Relaxed structures from a DFT study of CH2OH adsorbed on Mo(321) precovered with 6.3 I per nm²

They can include metastable forms and reference structures, such as a clean host or a free molecule. Learned potentials proposed many of the starting structures, and made any amorphous part.

A slab (CH3I7Mo66O), relaxed in rev-vdW-DF2 with the first 30 atoms held:
78
Lattice="9.9571 0 0 -1.9914 11.1768 0 0 0 25" pbc="T T F"
Mo 0 0 6
Mo 7.966 1.863 6
Mo 5.974 3.726 6
Mo 3.983 5.588 6
Mo 1.991 7.451 6
Mo 0 9.314 6
Mo 2.987 0.532 6.841
Mo 0.996 2.395 6.841
Mo 8.961 4.258 6.841
Mo 6.97 6.121 6.841
Mo 4.978 7.983 6.841
Mo 2.987 9.846 6.841
Mo 5.974 1.065 7.683
Mo 3.983 2.927 7.683
Mo 1.991 4.79 7.683
Mo 0 6.653 7.683
Mo 7.966 8.516 7.683
Mo 5.974 10.379 7.683
Mo 8.961 1.597 8.525
Mo 6.97 3.46 8.525
Mo 4.978 5.322 8.525
Mo 2.987 7.185 8.525
Mo 0.996 9.048 8.525
Mo -0.996 10.911 8.525
Mo 3.983 0.266 9.366
Mo 1.991 2.129 9.366
Mo 0 3.992 9.366
Mo 7.966 5.854 9.366
Mo 5.974 7.717 9.366
Mo 3.983 9.58 9.366
Mo 6.993 0.799 10.213
Mo 5.012 2.662 10.223
Mo 3.009 4.513 10.203
Mo 1.011 6.384 10.215
Mo -0.972 8.243 10.216
Mo 6.979 10.12 10.222
Mo 2.035 8.764 11.037
Mo 0.037 10.618 11.045
Mo 0.027 1.314 11.071
Mo 8.02 3.17 11.08
Mo 6.021 5.033 11.059
Mo 4.02 6.893 11.059
Mo 2.992 1.837 11.884
Mo 1.028 3.721 11.911
Mo -0.964 5.561 11.888
Mo 6.981 7.412 11.879
Mo 4.992 9.319 11.922
Mo 3.021 11.171 11.872
Mo 6.022 2.337 12.729
Mo 3.991 4.235 12.739
Mo 2.05 6.136 12.714
Mo 7.983 9.788 12.711
Mo 7.999 0.509 12.831
Mo 0.04 7.912 12.75
Mo 0.946 10.306 13.427
Mo 1.06 1.139 13.491
Mo 9.034 2.939 13.548
Mo 6.953 4.739 13.505
Mo 5.017 6.693 13.508
Mo 3.009 8.504 13.516
Mo 7.9 7.133 14.213
Mo 3.952 1.469 14.253
Mo 5.981 9.082 14.274
Mo 3.738 10.907 14.346
Mo 1.981 3.64 14.363
Mo 0.103 5.322 14.35
I 4.919 3.755 15.48
I -0.775 9.263 15.468
I 8.021 0.324 15.763
H 1.292 7.114 15.909
I 8.449 3.937 16.202
C 1.74 5.163 16.154
H 2.752 5.589 16.183
O 0.792 6.297 16.161
I 1.927 1.573 16.317
I 6.019 7.187 16.378
I 2.822 9.179 16.375
H 1.517 4.591 17.064

A slab (CH3I7Mo66O), relaxed in rev-vdW-DF2 with the first 30 atoms held:
78
Lattice="9.9571 0 0 -1.9914 11.1768 0 0 0 25" pbc="T T F"
Mo 0 0 6
Mo 7.966 1.863 6
Mo 5.974 3.726 6
Mo 3.983 5.588 6
Mo 1.991 7.451 6
Mo 0 9.314 6
Mo 2.987 0.532 6.841
Mo 0.996 2.395 6.841
Mo 8.961 4.258 6.841
Mo 6.97 6.121 6.841
Mo 4.978 7.983 6.841
Mo 2.987 9.846 6.841
Mo 5.974 1.065 7.683
Mo 3.983 2.927 7.683
Mo 1.991 4.79 7.683
Mo 0 6.653 7.683
Mo 7.966 8.516 7.683
Mo 5.974 10.379 7.683
Mo 8.961 1.597 8.525
Mo 6.97 3.46 8.525
Mo 4.978 5.322 8.525
Mo 2.987 7.185 8.525
Mo 0.996 9.048 8.525
Mo -0.996 10.911 8.525
Mo 3.983 0.266 9.366
Mo 1.991 2.129 9.366
Mo 0 3.992 9.366
Mo 7.966 5.854 9.366
Mo 5.974 7.717 9.366
Mo 3.983 9.58 9.366
Mo 6.991 0.803 10.22
Mo 4.994 2.66 10.21
Mo 3.016 4.522 10.214
Mo 1.03 6.38 10.212
Mo -0.981 8.248 10.223
Mo 6.989 10.113 10.206
Mo 7.998 3.169 11.038
Mo 4.036 6.904 11.047
Mo 2.031 8.771 11.04
Mo 0.049 1.299 11.063
Mo 6.029 5.026 11.073
Mo 0.031 10.629 11.079
Mo 3.009 1.852 11.904
Mo 1.007 3.697 11.879
Mo -0.98 5.572 11.905
Mo 6.985 7.458 11.9
Mo 5.013 9.311 11.882
Mo 2.981 11.173 11.898
Mo 7.983 0.475 12.727
Mo 4.05 4.227 12.742
Mo 2.009 6.07 12.708
Mo 0.031 7.927 12.716
Mo 6.017 2.365 12.781
Mo 7.984 9.811 12.8
Mo 8.998 2.908 13.45
Mo 2.963 8.471 13.44
Mo 0.985 1.058 13.526
Mo 7.064 4.817 13.497
Mo 4.956 6.681 13.465
Mo 1.054 10.443 13.519
Mo 1.996 3.455 14.248
Mo 3.901 1.588 14.339
Mo 0.001 5.341 14.293
Mo 7.938 7.242 14.253
Mo 4.004 10.89 14.313
Mo 5.758 9.058 14.386
I 1.304 7.597 15.534
I 3.993 4.98 15.629
I 6.389 2.129 15.656
I 8.092 9.709 15.694
I 0.203 2.355 16.08
H 4.365 7.797 16.27
C 4.721 9.766 16.322
I 7.966 5.567 16.477
O 5.141 8.375 16.454
I 3.298 0.109 16.617
H 3.667 9.872 16.624
H 5.363 10.35 16.991

A slab (CH3I7Mo66O), relaxed in rev-vdW-DF2 with the first 30 atoms held:
78
Lattice="9.9571 0 0 -1.9914 11.1768 0 0 0 25" pbc="T T F"
Mo 0 0 6
Mo 7.966 1.863 6
Mo 5.974 3.726 6
Mo 3.983 5.588 6
Mo 1.991 7.451 6
Mo 0 9.314 6
Mo 2.987 0.532 6.841
Mo 0.996 2.395 6.841
Mo 8.961 4.258 6.841
Mo 6.97 6.121 6.841
Mo 4.978 7.983 6.841
Mo 2.987 9.846 6.841
Mo 5.974 1.065 7.683
Mo 3.983 2.927 7.683
Mo 1.991 4.79 7.683
Mo 0 6.653 7.683
Mo 7.966 8.516 7.683
Mo 5.974 10.379 7.683
Mo 8.961 1.597 8.525
Mo 6.97 3.46 8.525
Mo 4.978 5.322 8.525
Mo 2.987 7.185 8.525
Mo 0.996 9.048 8.525
Mo -0.996 10.911 8.525
Mo 3.983 0.266 9.366
Mo 1.991 2.129 9.366
Mo 0 3.992 9.366
Mo 7.966 5.854 9.366
Mo 5.974 7.717 9.366
Mo 3.983 9.58 9.366
Mo 6.98 0.808 10.216
Mo 5.002 2.657 10.218
Mo 3.011 4.525 10.218
Mo 1.005 6.387 10.219
Mo -0.974 8.247 10.22
Mo 7.001 10.116 10.212
Mo 0.037 1.315 11.048
Mo 4.021 6.897 11.05
Mo 8.006 3.182 11.074
Mo 6.024 5.041 11.05
Mo 2.031 8.759 11.072
Mo 0.051 10.629 11.053
Mo 4.991 9.301 11.849
Mo 5.009 0.009 11.902
Mo 3.027 1.858 11.886
Mo 1.017 3.707 11.882
Mo -0.971 5.601 11.9
Mo 7.005 7.455 11.899
Mo 7.993 0.469 12.729
Mo 3.986 4.169 12.73
Mo 7.958 9.777 12.732
Mo 6.003 2.356 12.79
Mo 2.012 6.037 12.754
Mo 0.018 7.947 12.785
Mo 4.992 6.651 13.443
Mo 1.015 1.07 13.453
Mo 9.005 3.013 13.498
Mo 6.928 4.862 13.486
Mo 3.028 8.594 13.486
Mo 0.954 10.445 13.484
Mo -0.047 5.233 14.268
Mo 5.96 9.06 14.29
Mo 3.981 10.787 14.277
Mo 3.863 1.628 14.421
Mo 2.028 3.397 14.359
Mo 7.916 7.193 14.401
I 9.02 0.934 15.504
I 3.014 6.545 15.465
I 5.965 3.331 15.584
I 0.001 8.903 15.594
C 2.699 2.263 16.41
O 1.778 3.43 16.468
H 2.149 1.368 16.728
H 0.882 3.204 16.802
I 6.383 8.178 16.825
I 3.011 11.078 16.796
I -0.931 5.41 16.855
H 3.504 2.507 17.112

A slab (CH3I7Mo66O), relaxed in rev-vdW-DF2 with the first 30 atoms held:
78
Lattice="9.9571 0 0 -1.9914 11.1768 0 0 0 25" pbc="T T F"
Mo 0 0 6
Mo 7.966 1.863 6
Mo 5.974 3.726 6
Mo 3.983 5.588 6
Mo 1.991 7.451 6
Mo 0 9.314 6
Mo 2.987 0.532 6.841
Mo 0.996 2.395 6.841
Mo 8.961 4.258 6.841
Mo 6.97 6.121 6.841
Mo 4.978 7.983 6.841
Mo 2.987 9.846 6.841
Mo 5.974 1.065 7.683
Mo 3.983 2.927 7.683
Mo 1.991 4.79 7.683
Mo 0 6.653 7.683
Mo 7.966 8.516 7.683
Mo 5.974 10.379 7.683
Mo 8.961 1.597 8.525
Mo 6.97 3.46 8.525
Mo 4.978 5.322 8.525
Mo 2.987 7.185 8.525
Mo 0.996 9.048 8.525
Mo -0.996 10.911 8.525
Mo 3.983 0.266 9.366
Mo 1.991 2.129 9.366
Mo 0 3.992 9.366
Mo 7.966 5.854 9.366
Mo 5.974 7.717 9.366
Mo 3.983 9.58 9.366
Mo 6.981 0.808 10.217
Mo 5.002 2.657 10.218
Mo 3.011 4.525 10.218
Mo 1.005 6.387 10.219
Mo -0.974 8.247 10.22
Mo 7 10.116 10.213
Mo 0.037 1.315 11.049
Mo 4.021 6.898 11.049
Mo 8.006 3.182 11.074
Mo 6.025 5.041 11.05
Mo 2.031 8.759 11.072
Mo 0.05 10.629 11.053
Mo 4.991 9.301 11.849
Mo 5.009 0.009 11.903
Mo 3.027 1.858 11.887
Mo 1.018 3.706 11.882
Mo -0.971 5.602 11.9
Mo 7.005 7.455 11.899
Mo 7.993 0.469 12.73
Mo 3.987 4.17 12.73
Mo 7.958 9.776 12.732
Mo 6.004 2.356 12.791
Mo 2.013 6.036 12.752
Mo 0.018 7.947 12.785
Mo 4.992 6.652 13.442
Mo 1.015 1.069 13.454
Mo 9.005 3.013 13.498
Mo 6.929 4.862 13.486
Mo 3.027 8.593 13.487
Mo 0.954 10.445 13.484
Mo -0.045 5.233 14.266
Mo 5.96 9.059 14.29
Mo 3.98 10.786 14.278
Mo 3.863 1.629 14.42
Mo 2.027 3.4 14.36
Mo 7.916 7.192 14.403
I 9.02 0.938 15.505
I 3.014 6.536 15.465
I 5.962 3.333 15.584
I 0.004 8.904 15.594
C 2.696 2.259 16.409
O 1.764 3.416 16.471
H 2.155 1.357 16.72
H 0.868 3.173 16.792
I -0.939 5.42 16.849
I 6.38 8.185 16.826
I 3.014 11.078 16.798
H 3.497 2.507 17.113

A slab (CH3I7Mo66O), relaxed in rev-vdW-DF2 with the first 30 atoms held:
78
Lattice="9.9571 0 0 -1.9914 11.1768 0 0 0 25" pbc="T T F"
Mo 0 0 6
Mo 7.966 1.863 6
Mo 5.974 3.726 6
Mo 3.983 5.588 6
Mo 1.991 7.451 6
Mo 0 9.314 6
Mo 2.987 0.532 6.841
Mo 0.996 2.395 6.841
Mo 8.961 4.258 6.841
Mo 6.97 6.121 6.841
Mo 4.978 7.983 6.841
Mo 2.987 9.846 6.841
Mo 5.974 1.065 7.683
Mo 3.983 2.927 7.683
Mo 1.991 4.79 7.683
Mo 0 6.653 7.683
Mo 7.966 8.516 7.683
Mo 5.974 10.379 7.683
Mo 8.961 1.597 8.525
Mo 6.97 3.46 8.525
Mo 4.978 5.322 8.525
Mo 2.987 7.185 8.525
Mo 0.996 9.048 8.525
Mo -0.996 10.911 8.525
Mo 3.983 0.266 9.366
Mo 1.991 2.129 9.366
Mo 0 3.992 9.366
Mo 7.966 5.854 9.366
Mo 5.974 7.717 9.366
Mo 3.983 9.58 9.366
Mo 7.004 0.79 10.217
Mo 5.005 2.66 10.223
Mo 3.01 4.526 10.209
Mo 1.026 6.383 10.206
Mo -0.975 8.248 10.224
Mo 6.987 10.111 10.216
Mo 2.034 8.759 11.04
Mo 0.048 1.302 11.078
Mo 8.016 3.164 11.051
Mo 6.018 5.037 11.061
Mo 4.03 6.896 11.071
Mo 0.029 10.623 11.061
Mo 2.999 1.871 11.909
Mo 1.037 3.722 11.875
Mo -0.981 5.55 11.879
Mo 6.985 7.45 11.908
Mo 5.023 9.296 11.909
Mo 2.983 11.141 11.875
Mo 5.998 2.344 12.7
Mo 2.05 6.08 12.739
Mo 0.018 7.928 12.697
Mo 8.012 0.479 12.763
Mo 4.036 4.244 12.786
Mo 7.986 9.812 12.821
Mo 1.056 1.106 13.519
Mo 8.924 2.903 13.464
Mo 7.045 4.794 13.483
Mo 5.061 6.695 13.544
Mo 2.922 8.481 13.473
Mo 1.039 10.378 13.47
Mo 8.014 7.207 14.247
Mo 3.905 10.871 14.217
Mo 4.009 1.652 14.251
Mo 1.85 3.461 14.332
Mo 0.02 5.267 14.263
Mo 5.781 8.951 14.403
I 7.533 1.496 15.571
I 4.279 4.079 15.681
I 1.658 7.097 15.669
I 8.222 9.606 15.687
C 5.237 7.533 16.063
H 4.348 6.904 16.194
I 8.091 5.275 16.377
I 2.005 10.899 16.37
O 4.97 8.896 16.491
H 4.001 9.081 16.476
I 1.04 2.112 16.577
H 6.065 7.168 16.676

A slab (I7Mo66), relaxed in rev-vdW-DF2 with the first 30 atoms held:
73
Lattice="9.9571 0 0 -1.9914 11.1768 0 0 0 25" pbc="T T F"
Mo 0 0 6
Mo 7.966 1.863 6
Mo 5.974 3.726 6
Mo 3.983 5.588 6
Mo 1.991 7.451 6
Mo 0 9.314 6
Mo 2.987 0.532 6.841
Mo 0.996 2.395 6.841
Mo 8.961 4.258 6.841
Mo 6.97 6.121 6.841
Mo 4.978 7.983 6.841
Mo 2.987 9.846 6.841
Mo 5.974 1.065 7.683
Mo 3.983 2.927 7.683
Mo 1.991 4.79 7.683
Mo 0 6.653 7.683
Mo 7.966 8.516 7.683
Mo 5.974 10.379 7.683
Mo 8.961 1.597 8.525
Mo 6.97 3.46 8.525
Mo 4.978 5.322 8.525
Mo 2.987 7.185 8.525
Mo 0.996 9.048 8.525
Mo -0.996 10.911 8.525
Mo 3.983 0.266 9.366
Mo 1.991 2.129 9.366
Mo 0 3.992 9.366
Mo 7.966 5.854 9.366
Mo 5.974 7.717 9.366
Mo 3.983 9.58 9.366
Mo 6.973 0.808 10.211
Mo 4.998 2.657 10.217
Mo 3.001 4.531 10.229
Mo 1.008 6.378 10.215
Mo -0.973 8.255 10.216
Mo 7.002 10.112 10.21
Mo 0.042 1.31 11.049
Mo 6.02 5.037 11.042
Mo 8.005 3.184 11.074
Mo 4.021 6.902 11.056
Mo 2.036 8.755 11.075
Mo 0.05 10.629 11.066
Mo 5.002 0.004 11.918
Mo 3.012 1.854 11.87
Mo 1.007 3.703 11.929
Mo -0.97 5.599 11.88
Mo 7.011 7.442 11.891
Mo 4.996 9.307 11.866
Mo 7.984 0.476 12.711
Mo 3.984 4.184 12.713
Mo 7.96 9.779 12.731
Mo 5.983 2.369 12.781
Mo 1.989 6.044 12.801
Mo 0.047 7.938 12.759
Mo 5.004 6.636 13.429
Mo 1.004 1.053 13.48
Mo 8.963 2.992 13.479
Mo 6.92 4.834 13.492
Mo 3.061 8.603 13.491
Mo 0.958 10.424 13.506
Mo 2.016 3.344 14.314
Mo -0.099 5.285 14.332
Mo 7.961 7.135 14.33
Mo 5.973 9.115 14.302
Mo 3.985 10.799 14.311
Mo 3.933 1.653 14.353
I 8.943 0.633 15.479
I 3.093 6.592 15.457
I 5.941 3.382 15.639
I 0.02 8.718 15.587
I 4.649 0.12 16.721
I 0.624 3.986 16.723
I 6.558 7.781 16.735
